Calculated properties

Ni2Mo2Si3Ge (space group P4mm) | BEEF-vdW | density of states within about 0.2 eV of the Fermi level 0.763 states/eV per atom
ScPtCuSn (space group F-43m), in the unit cell of ScPtCuGa | r2SCAN+D3(BJ)-ATM | density of states within about 0.2 eV of the Fermi level 0.282 states/eV per atom | mean Fermi velocity 5.216 10⁵ m/s
Zr3S4SeTe (space group P3m1) | rev-vdW-DF2 | density of states within about 0.2 eV of the Fermi level 0.228 states/eV per atom
CoPt2Cu2 (space group P-3m1), in the unit cell of CoNi2Cu2 | v2-sregTM | density of states within about 0.2 eV of the Fermi level 0.603 states/eV per atom | spin polarisation near the Fermi level -51.63 % | largest spin moment on one atom 1.665 μB
LiPrS2 (space group R-3m) | TM (remark: doubtful: the cells may be in different spin or electronic states, so their differences needn't come from the stated change) | density of states within about 0.2 eV of the Fermi level 1.341 states/eV per atom | mean Fermi velocity 0.730 10⁵ m/s
Pd3Ag2 (space group P4/mmm), +2% biaxial strain parallel to (001) | DFT-LDA (remark: doubtful) | density of states within about 0.2 eV of the Fermi level 0.884 states/eV per atom
Ni2PdSn2 (space group P3m1), +1.5% biaxial strain parallel to (0001) | DFT (PBEsol) | density of states within about 0.2 eV of the Fermi level 0.454 states/eV per atom | energy relative to the unstrained cell 6.557 meV/atom | mean in-plane stress, positive in tension 4.384 GPa
Rb2Al2PbSn (space group P4mm) | DFT (PBEsol) (remark: doubtful) | density of states within about 0.2 eV of the Fermi level 0.179 states/eV per atom
Li2ZnSn (space group F-43m) | DFT (PBEsol) | density of states within about 0.2 eV of the Fermi level 0.094 states/eV per atom | shear modulus (Hill average) 28.50 GPa | Young's modulus (Hill average) 71.31 GPa | elastic constant C11 65.00 GPa | elastic constant C12 39.08 GPa | elastic constant C44 47.95 GPa
MnP-type MoAs (space group Pnma) | DFT (PBEsol) | density of states within about 0.2 eV of the Fermi level 0.589 states/eV per atom
IrCo2Cu2Al (space group Imm2), at a pressure of 12 GPa | hybrid DFT (HSE06) | density of states within about 0.2 eV of the Fermi level 0.246 states/eV per atom | spin polarisation near the Fermi level -4.28 % | largest spin moment on one atom 2.154 μB
Y2PdMn3In4 (space group P-4m2) | AM05 | density of states within about 0.2 eV of the Fermi level 0.815 states/eV per atom | spin polarisation near the Fermi level -20.94 % | largest spin moment on one atom 3.776 μB
Y2Pt6Al (space group C2/m), +1.5% biaxial strain parallel to (001) | DFT (r2SCAN) | density of states within about 0.2 eV of the Fermi level 0.405 states/eV per atom | energy relative to the unstrained cell 6.969 meV/atom | mean in-plane stress, positive in tension 3.925 GPa
Mo (space group Im-3m), -1.2% uniaxial strain along [001] | DFT (PBEsol) | density of states within about 0.2 eV of the Fermi level 0.617 states/eV per atom | mean Fermi velocity 8.082 10⁵ m/s | energy relative to the unstrained cell 3.446 meV/atom | uniaxial stress, positive in tension -5.436 GPa
Ti3Sn2N5 (space group C2/m) | DFT (r2SCAN) | density of states within about 0.2 eV of the Fermi level 0.454 states/eV per atom
HfZrTaS6, ultrathin sheet, +1.2% in-plane biaxial strain | AM05 | density of states within about 0.2 eV of the Fermi level 0.341 states/eV per atom | energy relative to the unstrained cell 3.372 meV/atom | mean in-plane stress, positive in tension 1.196 N/m